Simulation summary

When monoclinic Sn4PbHgSe6 (space group C2/m, monoclinic) is calculated with hybrid DFT (HSE06) (remark: doubtful: it includes the strain energy of another functional's geometry), the mixing energy relative to Sn5HgSe6 and Pb5HgSe6 in the C2/m structure is 2.657 meV/atom.